Relaxed structures from a DFT study of these cases:
- bis(N,N'-diisopropylacetamidinato)cobalt adsorbed on bare Ru(0001)
- the reaction Co(iPr-amd)2 → C16H33CoN4* + H* (by C-H scission; Co(iPr-amd)2 = bis(N,N'-diisopropylacetamidinato)cobalt) on bare Ru(0001)
- the reaction Co(iPr-amd)2 → Co(iPr-amd)* + iPr-amd* (Co(iPr-amd)2 = bis(N,N'-diisopropylacetamidinato)cobalt) on bare Ru(0001)

They can include metastable forms and reference structures, such as a clean host or a free molecule. Learned potentials proposed many of the starting structures, and made any amorphous part.

A slab (C16CoH34N4Ru100, net moment 2.6 μB), relaxed in r2SCAN+rVV10 with the first 50 atoms held:
155
Lattice="13.485 0 0 -6.7425 11.6784 0 0 0 30" pbc="T T F"
Ru 0 1.557 6
Ru 2.697 1.557 6
Ru 5.394 1.557 6
Ru 8.091 1.557 6
Ru 10.788 1.557 6
Ru -1.348 3.893 6
Ru 1.348 3.893 6
Ru 4.045 3.893 6
Ru 6.742 3.893 6
Ru 9.44 3.893 6
Ru -2.697 6.228 6
Ru 0 6.228 6
Ru 2.697 6.228 6
Ru 5.394 6.228 6
Ru 8.091 6.228 6
Ru -4.045 8.564 6
Ru -1.348 8.564 6
Ru 1.348 8.564 6
Ru 4.045 8.564 6
Ru 6.742 8.564 6
Ru -5.394 10.9 6
Ru -2.697 10.9 6
Ru 0 10.9 6
Ru 2.697 10.9 6
Ru 5.394 10.9 6
Ru 1.348 0.779 8.126
Ru 4.045 0.779 8.126
Ru 6.742 0.779 8.126
Ru 9.44 0.779 8.126
Ru 12.136 0.779 8.126
Ru 0 3.114 8.126
Ru 2.697 3.114 8.126
Ru 5.394 3.114 8.126
Ru 8.091 3.114 8.126
Ru 10.788 3.114 8.126
Ru -1.348 5.45 8.126
Ru 1.348 5.45 8.126
Ru 4.045 5.45 8.126
Ru 6.742 5.45 8.126
Ru 9.44 5.45 8.126
Ru -2.697 7.786 8.126
Ru 0 7.786 8.126
Ru 2.697 7.786 8.126
Ru 5.394 7.786 8.126
Ru 8.091 7.786 8.126
Ru -4.045 10.121 8.126
Ru -1.348 10.121 8.126
Ru 1.348 10.121 8.126
Ru 4.045 10.121 8.126
Ru 6.742 10.121 8.126
Ru -0.001 1.556 10.239
Ru 2.691 1.559 10.224
Ru 8.098 1.564 10.215
Ru 10.793 1.556 10.24
Ru 6.73 3.898 10.238
Ru 9.445 3.905 10.231
Ru -2.698 6.238 10.245
Ru 4.042 8.561 10.249
Ru 6.74 8.567 10.238
Ru 5.396 1.568 10.254
Ru -1.348 3.889 10.256
Ru 1.343 3.897 10.253
Ru 4.052 3.89 10.259
Ru 0 6.221 10.253
Ru 2.697 6.231 10.252
Ru 5.391 6.216 10.256
Ru 8.086 6.225 10.252
Ru -4.046 8.559 10.251
Ru -1.355 8.571 10.26
Ru 1.348 8.573 10.27
Ru -5.406 10.893 10.251
Ru -2.688 10.897 10.272
Ru -0.006 10.897 10.283
Ru 2.679 10.889 10.269
Ru 5.403 10.897 10.253
Ru 1.334 0.765 12.273
Ru 4.007 0.755 12.276
Ru 9.482 0.785 12.267
Ru 12.157 0.792 12.291
Ru 6.826 0.865 12.34
Ru -0.027 3.11 12.294
Ru 2.67 3.113 12.299
Ru 8.091 3.088 12.291
Ru 10.803 3.116 12.287
Ru -1.369 5.414 12.289
Ru 1.349 5.433 12.286
Ru 4.039 5.476 12.306
Ru 6.742 5.484 12.296
Ru 9.449 5.462 12.291
Ru -0.02 7.729 12.336
Ru 2.737 7.732 12.296
Ru -2.755 7.754 12.289
Ru 5.402 7.763 12.292
Ru 8.074 7.767 12.298
Ru -4.078 10.112 12.303
Ru 4.069 10.126 12.305
Ru 6.746 10.112 12.295
Ru -1.387 10.108 12.41
Ru 1.372 10.114 12.393
Ru 5.329 3.09 12.545
N 7.453 2.151 14.06
H -0.687 7.307 14.053
Co 5.367 0.374 14.343
H 2.413 3.359 14.303
H 4.294 9.861 14.256
C 6.363 2.999 14.435
H -4.078 9.926 14.42
H 9.011 0.921 14.537
C 0.054 9.371 14.544
N 1.261 10.001 14.518
N 5.142 2.333 14.606
N -1.148 10.111 14.583
H 9.81 3.362 14.696
H 2.556 1.625 14.808
C -0.023 7.895 14.808
H 2.6 8.344 14.754
H 7.622 4.666 14.869
H 0.949 7.421 14.871
C 8.447 1.705 15.076
C 2.724 2.659 15.116
H 5.916 5.012 15.104
C 3.657 10.142 15.13
H 3.487 11.215 15.138
C 6.681 4.246 15.228
H -2.364 8.472 15.206
C 2.375 9.331 15.222
C -3.532 10.224 15.333
H -3.435 11.316 15.341
C 9.455 2.754 15.537
C 4.15 2.922 15.542
C -2.198 9.523 15.473
H 4.29 4.006 15.558
H -0.595 7.624 15.698
H 2.023 2.896 15.921
H 7.144 0.219 15.984
H 10.321 2.246 15.969
H 4.325 9.889 15.957
H -4.187 9.938 16.16
C 7.793 1.049 16.28
H 9.041 3.422 16.293
H 6.785 4.033 16.3
C 2.056 9.106 16.704
H 8.565 0.647 16.94
H 7.22 1.779 16.855
C 4.384 2.367 16.946
H 1.189 8.469 16.861
C -1.74 9.646 16.929
H 4.25 1.281 16.951
H -0.745 9.237 17.094
H 2.907 8.624 17.188
H 1.874 10.061 17.2
H -1.712 10.7 17.218
H 5.386 2.588 17.311
H 3.665 2.8 17.645
H -2.439 9.13 17.59

A slab (C16CoH34N4Ru100, net moment 0.1 μB), relaxed in r2SCAN+rVV10 with the first 50 atoms held:
155
Lattice="13.485 0 0 -6.7425 11.6784 0 0 0 30" pbc="T T F"
Ru 0 1.557 6
Ru 2.697 1.557 6
Ru 5.394 1.557 6
Ru 8.091 1.557 6
Ru 10.788 1.557 6
Ru -1.348 3.893 6
Ru 1.348 3.893 6
Ru 4.045 3.893 6
Ru 6.742 3.893 6
Ru 9.44 3.893 6
Ru -2.697 6.228 6
Ru 0 6.228 6
Ru 2.697 6.228 6
Ru 5.394 6.228 6
Ru 8.091 6.228 6
Ru -4.045 8.564 6
Ru -1.348 8.564 6
Ru 1.348 8.564 6
Ru 4.045 8.564 6
Ru 6.742 8.564 6
Ru -5.394 10.9 6
Ru -2.697 10.9 6
Ru 0 10.9 6
Ru 2.697 10.9 6
Ru 5.394 10.9 6
Ru 1.348 0.779 8.126
Ru 4.045 0.779 8.126
Ru 6.742 0.779 8.126
Ru 9.44 0.779 8.126
Ru 12.136 0.779 8.126
Ru 0 3.114 8.126
Ru 2.697 3.114 8.126
Ru 5.394 3.114 8.126
Ru 8.091 3.114 8.126
Ru 10.788 3.114 8.126
Ru -1.348 5.45 8.126
Ru 1.348 5.45 8.126
Ru 4.045 5.45 8.126
Ru 6.742 5.45 8.126
Ru 9.44 5.45 8.126
Ru -2.697 7.786 8.126
Ru 0 7.786 8.126
Ru 2.697 7.786 8.126
Ru 5.394 7.786 8.126
Ru 8.091 7.786 8.126
Ru -4.045 10.121 8.126
Ru -1.348 10.121 8.126
Ru 1.348 10.121 8.126
Ru 4.045 10.121 8.126
Ru 6.742 10.121 8.126
Ru 5.389 1.558 10.239
Ru 10.785 1.562 10.248
Ru 4.041 3.894 10.245
Ru 2.698 6.228 10.241
Ru 8.089 6.228 10.232
Ru 1.341 8.557 10.228
Ru 4.05 8.58 10.236
Ru -0.024 10.899 10.236
Ru 2.731 10.912 10.245
Ru -0.002 1.561 10.257
Ru 2.692 1.56 10.256
Ru 8.1 1.557 10.264
Ru -1.351 3.9 10.256
Ru 1.347 3.887 10.257
Ru 6.74 3.905 10.253
Ru 9.439 3.901 10.257
Ru -2.699 6.228 10.261
Ru -0.008 6.234 10.253
Ru 5.4 6.226 10.251
Ru -4.047 8.572 10.254
Ru -1.352 8.568 10.254
Ru 6.733 8.57 10.262
Ru -5.396 10.898 10.259
Ru -2.689 10.887 10.268
Ru 5.384 10.894 10.26
Ru 1.35 10.119 12.209
Ru 1.342 0.784 12.303
Ru 4.011 0.799 12.291
Ru 6.716 0.795 12.263
Ru 9.397 0.767 12.346
Ru 12.165 0.799 12.29
Ru -0.005 3.119 12.3
Ru 2.697 3.114 12.3
Ru 5.367 3.141 12.28
Ru 8.088 3.138 12.314
Ru 10.813 3.15 12.295
Ru -1.352 5.416 12.299
Ru 1.351 5.428 12.291
Ru 4.052 5.412 12.278
Ru 6.745 5.461 12.295
Ru 9.437 5.462 12.296
Ru -2.734 7.772 12.311
Ru 2.706 7.784 12.25
Ru 5.409 7.785 12.311
Ru 8.087 7.782 12.292
Ru -4.09 10.145 12.3
Ru 6.771 10.119 12.305
Ru 0.044 7.808 12.355
Ru -1.316 10.173 12.529
Ru 4.01 10.153 12.547
H 8.639 3.14 14.291
H 1.71 6.192 14.287
H -2.51 7.453 14.279
N 9.133 0.226 14.414
H 5.512 7.723 14.358
C -1.053 9.086 14.437
H 5.19 1.37 14.455
H 7.183 2.058 14.49
H 3.798 7.148 14.487
N 0.184 8.356 14.453
C 3.63 11.169 14.467
N 3.35 9.801 14.59
Co 1.284 10.125 14.588
N -0.8 10.439 14.648
H 11.739 1.137 14.708
H -3.2 9.041 14.784
C -2.329 8.397 14.864
H 5.745 11.249 14.936
C 8.087 2.439 14.966
C 4.609 7.658 15.012
C 11.576 0.133 15.124
H -2.783 10.937 15.104
H -0.674 6.605 15.22
C 1.414 6.353 15.339
C 9.026 1.331 15.41
C 0.192 7.238 15.449
C 5.097 0.988 15.483
H 10.011 1.797 15.508
C 4.234 9.037 15.516
C -1.79 11.163 15.511
H 5.174 9.585 15.593
H 7.775 3.069 15.803
H 1.213 5.376 15.779
H 2.28 6.784 15.837
H 4.935 7.003 15.825
H 4.199 1.443 15.903
H -2.298 7.995 15.881
H 5.955 1.326 16.062
H 11.452 0.248 16.21
H 7.704 0.195 16.688
C 8.628 0.771 16.773
C 0.089 7.743 16.896
H 2.689 8.443 16.928
C 3.628 8.99 16.915
H 0.663 8.664 17.016
C -1.731 10.697 16.965
H -2.065 9.671 17.095
H 9.4 0.11 17.166
H -0.929 7.951 17.214
H 3.44 9.995 17.294
H -0.717 10.78 17.363
H 8.472 1.572 17.499
H 0.497 6.998 17.583
H 4.32 8.498 17.603
H -2.38 11.335 17.568

A slab (C16CoH34N4Ru100, net moment 2.2 μB), relaxed in r2SCAN+rVV10 with the first 50 atoms held:
155
Lattice="13.485 0 0 -6.7425 11.6784 0 0 0 30" pbc="T T F"
Ru 0 1.557 6
Ru 2.697 1.557 6
Ru 5.394 1.557 6
Ru 8.091 1.557 6
Ru 10.788 1.557 6
Ru -1.348 3.893 6
Ru 1.348 3.893 6
Ru 4.045 3.893 6
Ru 6.742 3.893 6
Ru 9.44 3.893 6
Ru -2.697 6.228 6
Ru 0 6.228 6
Ru 2.697 6.228 6
Ru 5.394 6.228 6
Ru 8.091 6.228 6
Ru -4.045 8.564 6
Ru -1.348 8.564 6
Ru 1.348 8.564 6
Ru 4.045 8.564 6
Ru 6.742 8.564 6
Ru -5.394 10.9 6
Ru -2.697 10.9 6
Ru 0 10.9 6
Ru 2.697 10.9 6
Ru 5.394 10.9 6
Ru 1.348 0.779 8.126
Ru 4.045 0.779 8.126
Ru 6.742 0.779 8.126
Ru 9.44 0.779 8.126
Ru 12.136 0.779 8.126
Ru 0 3.114 8.126
Ru 2.697 3.114 8.126
Ru 5.394 3.114 8.126
Ru 8.091 3.114 8.126
Ru 10.788 3.114 8.126
Ru -1.348 5.45 8.126
Ru 1.348 5.45 8.126
Ru 4.045 5.45 8.126
Ru 6.742 5.45 8.126
Ru 9.44 5.45 8.126
Ru -2.697 7.786 8.126
Ru 0 7.786 8.126
Ru 2.697 7.786 8.126
Ru 5.394 7.786 8.126
Ru 8.091 7.786 8.126
Ru -4.045 10.121 8.126
Ru -1.348 10.121 8.126
Ru 1.348 10.121 8.126
Ru 4.045 10.121 8.126
Ru 6.742 10.121 8.126
Ru 8.096 1.559 10.234
Ru 10.789 1.554 10.25
Ru 4.041 3.891 10.247
Ru -2.699 6.227 10.243
Ru -0.003 6.216 10.246
Ru 2.696 6.234 10.248
Ru 5.398 6.225 10.24
Ru 8.085 6.23 10.248
Ru -1.353 8.56 10.246
Ru 6.742 8.565 10.246
Ru 5.392 10.898 10.249
Ru -0.002 1.554 10.252
Ru 2.702 1.551 10.258
Ru 5.392 1.55 10.273
Ru -1.353 3.895 10.251
Ru 1.353 3.89 10.26
Ru 6.749 3.902 10.252
Ru 9.439 3.895 10.251
Ru -4.048 8.566 10.254
Ru 1.352 8.573 10.259
Ru 4.04 8.567 10.251
Ru -5.392 10.898 10.254
Ru -2.692 10.904 10.266
Ru 0.007 10.898 10.258
Ru 2.693 10.898 10.259
Ru 1.312 0.782 12.294
Ru 6.756 0.765 12.304
Ru 9.449 0.799 12.287
Ru 12.136 0.78 12.3
Ru -0.012 3.117 12.301
Ru 2.661 3.136 12.296
Ru 5.402 3.141 12.313
Ru 8.115 3.13 12.291
Ru 10.792 3.11 12.297
Ru -1.364 5.421 12.292
Ru 1.358 5.416 12.291
Ru 4.022 5.482 12.289
Ru 6.755 5.479 12.295
Ru 9.439 5.455 12.298
Ru -2.731 7.772 12.291
Ru -0.015 7.767 12.303
Ru 2.744 7.78 12.289
Ru 5.394 7.781 12.305
Ru 8.077 7.79 12.301
Ru -4.064 10.097 12.298
Ru -1.36 10.143 12.308
Ru 4.063 10.119 12.3
Ru 6.729 10.108 12.3
Ru 4.035 0.775 12.415
Ru 1.34 10.129 12.413
H 0.77 7.358 14.036
H 5.787 2.585 14.112
H -0.85 8.223 14.439
Co -0.932 11.385 14.538
N 4.117 0.844 14.621
H 4.829 4.104 14.622
N 0.828 10.24 14.556
H 3.027 2.66 14.668
H -3.007 7.806 14.709
C 0.123 7.876 14.807
H 9.397 2.67 14.863
C 5.112 3.079 14.874
H -5.532 11.076 14.876
H 1.53 1.129 14.983
H 3.408 10.147 14.982
H 7.772 3.312 15.079
C 3.909 2.207 15.175
C 1.577 11.243 15.201
C -3.469 11.55 15.163
H 10.376 0.188 15.286
C 1.814 0.154 15.387
C 0.905 9.013 15.411
N -2.876 10.428 15.427
N 7.629 0.601 15.538
H -0.068 7.069 15.515
H 1.959 8.705 15.467
C 3.022 10.999 15.544
C 8.626 2.885 15.61
H 5.8 3.133 15.716
H -4.692 9.39 15.673
C -3.112 7.983 15.789
C -3.668 9.365 16.066
H -3.8 7.223 16.162
H 9.019 3.651 16.284
H -2.143 7.84 16.266
H 1.544 0.119 16.444
C 8.265 1.625 16.383
H 3.146 10.8 16.614
C 3.659 2.22 16.686
H 9.203 1.217 16.774
C 0.393 9.3 16.825
H -0.633 9.676 16.782
H 2.658 1.893 16.956
H 3.784 3.237 17.063
H 4.383 1.576 17.191
H 6.442 2.366 17.326
H 1.002 10.04 17.347
H 0.401 8.382 17.417
C 7.384 1.893 17.598
C -3.704 9.605 17.578
H -4.113 10.584 17.83
H -2.693 9.548 17.987
H 7.152 0.961 18.119
H -4.313 8.841 18.066
H 7.906 2.555 18.292

A slab (C16CoH34N4Ru100, net moment 0.7 μB), relaxed in r2SCAN+rVV10 with the first 50 atoms held:
155
Lattice="13.485 0 0 -6.7425 11.6784 0 0 0 30" pbc="T T F"
Ru 0 1.557 6
Ru 2.697 1.557 6
Ru 5.394 1.557 6
Ru 8.091 1.557 6
Ru 10.788 1.557 6
Ru -1.348 3.893 6
Ru 1.348 3.893 6
Ru 4.045 3.893 6
Ru 6.742 3.893 6
Ru 9.44 3.893 6
Ru -2.697 6.228 6
Ru 0 6.228 6
Ru 2.697 6.228 6
Ru 5.394 6.228 6
Ru 8.091 6.228 6
Ru -4.045 8.564 6
Ru -1.348 8.564 6
Ru 1.348 8.564 6
Ru 4.045 8.564 6
Ru 6.742 8.564 6
Ru -5.394 10.9 6
Ru -2.697 10.9 6
Ru 0 10.9 6
Ru 2.697 10.9 6
Ru 5.394 10.9 6
Ru 1.348 0.779 8.126
Ru 4.045 0.779 8.126
Ru 6.742 0.779 8.126
Ru 9.44 0.779 8.126
Ru 12.136 0.779 8.126
Ru 0 3.114 8.126
Ru 2.697 3.114 8.126
Ru 5.394 3.114 8.126
Ru 8.091 3.114 8.126
Ru 10.788 3.114 8.126
Ru -1.348 5.45 8.126
Ru 1.348 5.45 8.126
Ru 4.045 5.45 8.126
Ru 6.742 5.45 8.126
Ru 9.44 5.45 8.126
Ru -2.697 7.786 8.126
Ru 0 7.786 8.126
Ru 2.697 7.786 8.126
Ru 5.394 7.786 8.126
Ru 8.091 7.786 8.126
Ru -4.045 10.121 8.126
Ru -1.348 10.121 8.126
Ru 1.348 10.121 8.126
Ru 4.045 10.121 8.126
Ru 6.742 10.121 8.126
Ru 5.392 1.56 10.247
Ru 1.345 3.895 10.249
Ru 6.74 3.898 10.246
Ru -2.7 6.228 10.244
Ru -0.003 6.232 10.243
Ru 2.694 6.229 10.244
Ru 8.093 6.231 10.235
Ru -4.05 8.563 10.24
Ru -1.337 8.575 10.25
Ru 1.351 8.579 10.242
Ru -5.388 10.906 10.246
Ru -2.693 10.896 10.25
Ru 0.004 10.896 10.244
Ru -0.006 1.553 10.256
Ru 2.694 1.557 10.252
Ru 8.086 1.553 10.255
Ru 10.79 1.552 10.265
Ru -1.351 3.893 10.251
Ru 4.05 3.894 10.251
Ru 9.447 3.895 10.25
Ru 5.4 6.222 10.251
Ru 4.04 8.578 10.259
Ru 6.751 8.568 10.259
Ru 2.695 10.9 10.28
Ru 5.385 10.898 10.291
Ru 1.386 0.809 12.286
Ru 4.026 0.784 12.291
Ru 6.706 0.775 12.288
Ru 9.463 0.788 12.303
Ru 0.015 3.137 12.287
Ru 2.702 3.123 12.3
Ru 5.365 3.131 12.287
Ru 8.09 3.12 12.312
Ru 10.801 3.149 12.289
Ru 1.341 5.428 12.291
Ru 4.027 5.425 12.286
Ru -1.348 5.471 12.297
Ru 6.738 5.452 12.279
Ru 9.466 5.481 12.288
Ru 2.679 7.745 12.268
Ru -2.702 7.789 12.3
Ru -0.031 7.775 12.288
Ru 5.416 7.751 12.308
Ru 8.125 7.767 12.288
Ru -4.007 10.121 12.29
Ru -1.372 10.105 12.295
Ru 6.797 10.124 12.309
Ru 12.139 0.802 12.393
Ru 4.025 10.065 12.411
Ru 1.359 10.167 12.553
H 4.96 7.171 14.223
H 6.319 10.284 14.216
H 7.846 2.403 14.325
H 8.318 4.165 14.3
H 6.15 0.764 14.373
C 2.093 9.486 14.444
N 3.543 9.627 14.472
H 1.852 7.342 14.626
H 6.211 8.433 14.617
N 1.581 10.778 14.628
N 12.056 0.748 14.677
H 0.642 1.088 14.727
H -5.415 10.578 14.683
Co 3.411 11.591 14.666
H 0.361 8.249 14.776
C 8.152 3.276 14.937
H -1.586 4.028 14.979
C 5.347 7.893 14.989
C 1.423 8.263 15.039
C 7.026 10.68 14.985
N 10.185 1.844 15.127
C 11.497 1.933 15.093
H -0.154 3.042 15.208
C -0.087 0.447 15.259
H -0.265 10.087 15.307
C 6.405 0.516 15.421
C -1.2 3.145 15.495
C 4.181 8.728 15.487
H 7.294 3.519 15.566
C 0.425 10.901 15.555
C 9.42 2.951 15.716
H 10.052 3.841 15.672
H 3.437 7.975 15.74
H 5.703 7.225 15.78
H 6.865 10.033 15.846
H 5.44 0.424 15.923
H 6.942 1.354 15.855
H 1.499 8.198 16.131
H -1.267 3.327 16.571
H 4.991 10.412 16.592
C 0.054 0.715 16.764
C 4.445 9.493 16.782
H 0.167 1.768 17.004
C 0.885 10.762 17.009
H 0.946 0.202 17.127
C 9.139 2.669 17.191
H 1.705 11.457 17.203
H 12.682 0.327 17.32
H 8.456 1.829 17.312
H 1.227 9.759 17.255
H 3.501 9.763 17.259
H 5.018 8.884 17.487
H 10.064 2.437 17.724
H 8.683 3.546 17.654
H 0.063 11.009 17.682

A slab (C16CoH34N4Ru100, net moment 2.1 μB), relaxed in r2SCAN+rVV10 with the first 50 atoms held:
155
Lattice="13.485 0 0 -6.7425 11.6784 0 0 0 30" pbc="T T F"
Ru 0 1.557 6
Ru 2.697 1.557 6
Ru 5.394 1.557 6
Ru 8.091 1.557 6
Ru 10.788 1.557 6
Ru -1.348 3.893 6
Ru 1.348 3.893 6
Ru 4.045 3.893 6
Ru 6.742 3.893 6
Ru 9.44 3.893 6
Ru -2.697 6.228 6
Ru 0 6.228 6
Ru 2.697 6.228 6
Ru 5.394 6.228 6
Ru 8.091 6.228 6
Ru -4.045 8.564 6
Ru -1.348 8.564 6
Ru 1.348 8.564 6
Ru 4.045 8.564 6
Ru 6.742 8.564 6
Ru -5.394 10.9 6
Ru -2.697 10.9 6
Ru 0 10.9 6
Ru 2.697 10.9 6
Ru 5.394 10.9 6
Ru 1.348 0.779 8.126
Ru 4.045 0.779 8.126
Ru 6.742 0.779 8.126
Ru 9.44 0.779 8.126
Ru 12.136 0.779 8.126
Ru 0 3.114 8.126
Ru 2.697 3.114 8.126
Ru 5.394 3.114 8.126
Ru 8.091 3.114 8.126
Ru 10.788 3.114 8.126
Ru -1.348 5.45 8.126
Ru 1.348 5.45 8.126
Ru 4.045 5.45 8.126
Ru 6.742 5.45 8.126
Ru 9.44 5.45 8.126
Ru -2.697 7.786 8.126
Ru 0 7.786 8.126
Ru 2.697 7.786 8.126
Ru 5.394 7.786 8.126
Ru 8.091 7.786 8.126
Ru -4.045 10.121 8.126
Ru -1.348 10.121 8.126
Ru 1.348 10.121 8.126
Ru 4.045 10.121 8.126
Ru 6.742 10.121 8.126
Ru 0 1.558 10.246
Ru 1.349 3.891 10.249
Ru 8.093 6.227 10.246
Ru -1.353 8.567 10.249
Ru 4.041 8.564 10.248
Ru 6.751 8.571 10.247
Ru -5.398 10.899 10.249
Ru -2.696 10.897 10.242
Ru -0.002 10.889 10.247
Ru 2.697 10.903 10.25
Ru 5.4 10.898 10.237
Ru 2.698 1.557 10.25
Ru 5.391 1.556 10.256
Ru 8.092 1.57 10.263
Ru 10.786 1.559 10.252
Ru -1.348 3.891 10.254
Ru 4.042 3.897 10.259
Ru 6.747 3.892 10.255
Ru 9.431 3.888 10.262
Ru -2.695 6.225 10.256
Ru -0.002 6.225 10.254
Ru 2.701 6.223 10.255
Ru 5.388 6.224 10.258
Ru -4.045 8.564 10.251
Ru 1.35 8.564 10.255
Ru 1.341 0.783 12.298
Ru 4.017 0.767 12.291
Ru 6.727 0.753 12.314
Ru 9.479 0.759 12.29
Ru 12.149 0.77 12.3
Ru -0.002 3.105 12.303
Ru 2.68 3.091 12.292
Ru 5.363 3.117 12.298
Ru 10.823 3.117 12.298
Ru -1.339 5.457 12.301
Ru 1.329 5.452 12.298
Ru 6.748 5.45 12.298
Ru 9.459 5.477 12.3
Ru -2.696 7.782 12.302
Ru -0.005 7.785 12.303
Ru 2.65 7.805 12.289
Ru 5.399 7.809 12.303
Ru 8.125 7.8 12.291
Ru -4.042 10.124 12.3
Ru -1.366 10.097 12.295
Ru 1.359 10.079 12.29
Ru 6.756 10.149 12.293
Ru 4.029 10.151 12.285
Ru 8.098 3.111 12.433
Ru 4.048 5.441 12.403
H 4.611 8.202 14.024
H 7.333 0.267 14.093
H 6.232 7.335 14.433
Co 6.323 4.223 14.499
N 4.555 5.323 14.54
H 9.715 0.844 14.641
H 5.975 1.464 14.567
N 8 3.081 14.606
H 10.657 2.961 14.775
C 5.259 7.686 14.796
H 8.288 7.829 14.757
C 6.863 0.92 14.89
H 2.636 1.394 15.024
H 1.973 5.354 14.965
H 4.176 0.563 15.208
C 8.846 4.066 15.154
C 3.834 4.317 15.214
H -2.574 4.662 15.169
H 1.796 3.639 15.337
C 7.933 1.84 15.434
C 10.302 3.788 15.398
N 8.245 5.178 15.428
C 4.476 6.549 15.401
H 3.42 6.853 15.453
H 5.449 8.495 15.503
H 6.562 0.167 15.62
C 9.214 1.019 15.608
N 4.557 3.319 15.593
C 2.385 4.532 15.554
H -3.453 6.275 15.625
C 3.399 1.105 15.752
C 8.422 7.627 15.828
H 8.948 0.037 16.004
C 9.025 6.258 16.061
H -4.384 8.395 16.205
H 9.943 1.464 16.278
H 7.462 7.735 16.333
H 7.612 2.177 16.433
H 10.486 3.521 16.444
H 2.944 0.409 16.461
C 3.948 2.319 16.49
H 2.264 4.768 16.617
H 6.008 5.887 16.782
C 4.985 6.269 16.819
H 3.101 2.796 16.996
H 5.768 1.353 17.184
H 4.371 5.539 17.349
H 4.981 7.193 17.4
C 4.943 1.941 17.58
C 9.131 5.992 17.563
H 9.607 5.035 17.779
H 8.134 5.984 18.01
H -3.771 6.78 18.044
H 5.354 2.834 18.056
H 4.441 1.344 18.344

A slab (C16CoH34N4Ru100, net moment 2.9 μB), relaxed in r2SCAN+rVV10 with the first 50 atoms held:
155
Lattice="13.485 0 0 -6.7425 11.6784 0 0 0 30" pbc="T T F"
Ru 0 1.557 6
Ru 2.697 1.557 6
Ru 5.394 1.557 6
Ru 8.091 1.557 6
Ru 10.788 1.557 6
Ru -1.348 3.893 6
Ru 1.348 3.893 6
Ru 4.045 3.893 6
Ru 6.742 3.893 6
Ru 9.44 3.893 6
Ru -2.697 6.228 6
Ru 0 6.228 6
Ru 2.697 6.228 6
Ru 5.394 6.228 6
Ru 8.091 6.228 6
Ru -4.045 8.564 6
Ru -1.348 8.564 6
Ru 1.348 8.564 6
Ru 4.045 8.564 6
Ru 6.742 8.564 6
Ru -5.394 10.9 6
Ru -2.697 10.9 6
Ru 0 10.9 6
Ru 2.697 10.9 6
Ru 5.394 10.9 6
Ru 1.348 0.779 8.126
Ru 4.045 0.779 8.126
Ru 6.742 0.779 8.126
Ru 9.44 0.779 8.126
Ru 12.136 0.779 8.126
Ru 0 3.114 8.126
Ru 2.697 3.114 8.126
Ru 5.394 3.114 8.126
Ru 8.091 3.114 8.126
Ru 10.788 3.114 8.126
Ru -1.348 5.45 8.126
Ru 1.348 5.45 8.126
Ru 4.045 5.45 8.126
Ru 6.742 5.45 8.126
Ru 9.44 5.45 8.126
Ru -2.697 7.786 8.126
Ru 0 7.786 8.126
Ru 2.697 7.786 8.126
Ru 5.394 7.786 8.126
Ru 8.091 7.786 8.126
Ru -4.045 10.121 8.126
Ru -1.348 10.121 8.126
Ru 1.348 10.121 8.126
Ru 4.045 10.121 8.126
Ru 6.742 10.121 8.126
Ru -0.001 1.564 10.246
Ru 5.393 1.558 10.249
Ru 1.345 3.891 10.246
Ru -0.001 6.232 10.244
Ru 2.706 6.227 10.248
Ru 5.384 6.236 10.237
Ru 8.098 6.234 10.245
Ru 4.048 8.563 10.236
Ru -2.696 10.905 10.24
Ru 5.392 10.895 10.24
Ru 2.702 1.563 10.258
Ru 8.091 1.557 10.257
Ru 10.789 1.558 10.258
Ru -1.344 3.893 10.255
Ru 4.044 3.896 10.253
Ru 6.741 3.886 10.253
Ru 9.44 3.895 10.254
Ru -2.701 6.224 10.256
Ru -4.047 8.564 10.276
Ru -1.347 8.563 10.256
Ru 1.343 8.559 10.253
Ru 6.737 8.555 10.252
Ru -5.384 10.897 10.263
Ru 0.003 10.902 10.254
Ru 2.693 10.902 10.255
Ru 1.368 0.813 12.302
Ru 4.04 0.802 12.291
Ru 6.753 0.795 12.295
Ru 9.431 0.778 12.301
Ru 12.112 0.792 12.296
Ru 0 3.132 12.3
Ru 2.707 3.132 12.3
Ru 5.388 3.1 12.301
Ru 8.092 3.107 12.301
Ru 10.779 3.125 12.305
Ru -1.34 5.425 12.293
Ru 4.018 5.445 12.3
Ru 6.747 5.413 12.274
Ru 9.457 5.421 12.297
Ru 1.35 5.453 12.301
Ru -2.692 7.757 12.319
Ru 0.033 7.774 12.288
Ru 2.684 7.778 12.296
Ru -4.046 10.135 12.317
Ru -1.344 10.139 12.325
Ru 1.366 10.118 12.296
Ru 3.991 10.13 12.277
Ru 6.75 10.146 12.325
Ru 5.432 7.81 12.428
Ru 8.062 7.795 12.395
H 6.969 5.604 14.244
N 6.595 7.66 14.182
H -2.157 10.351 14.151
H 12.286 0.145 14.279
H -2.841 7.565 14.327
H 1.431 0.351 14.396
C 5.83 8.797 14.503
N 6.594 9.981 14.469
Co -5.023 9.279 14.575
H 4.522 5.835 14.894
H -1.106 7.475 14.863
H -0.527 9.877 14.881
C 6.633 6.393 14.975
C 6.196 11.296 15.036
H 4.013 7.817 15.07
H 3.93 9.558 15.096
C -1.569 10.137 15.087
C 0.716 0.439 15.24
C -2.132 7.667 15.186
C 4.574 8.709 15.323
H 0.47 1.492 15.376
H 8.72 6.588 15.464
C 5.36 5.848 15.6
H -1.599 11.089 15.623
C -2.304 9.032 15.831
H 5.558 4.811 15.877
H -2.446 6.861 15.855
C 7.769 6.458 15.983
N -3.726 9.329 16.015
H 1.26 0.068 16.115
H 4.339 11.136 16.204
C 5.4 11.326 16.338
H 4.802 8.712 16.394
H 5.071 6.392 16.499
H 7.81 5.527 16.553
H 7.63 7.302 16.665
H 12.241 0.65 16.759
H -1.814 8.948 16.803
H 5.828 10.614 17.038
C -4.181 9.503 17.294
N 8.026 9.44 17.526
H -2.371 10.436 18.031
C -3.158 9.772 18.388
H 5.462 9.143 18.465
H 6.424 7.682 18.721
H -2.683 8.85 18.734
H 6.524 11.432 18.839
C 7.557 9.521 18.909
C 6.273 8.71 19.055
H -3.618 10.242 19.25
H -5.257 11.571 19.248
C -6.148 10.959 19.389
H -5.198 9.053 19.585
H 5.95 8.689 20.098
H 7.077 10.973 20.451
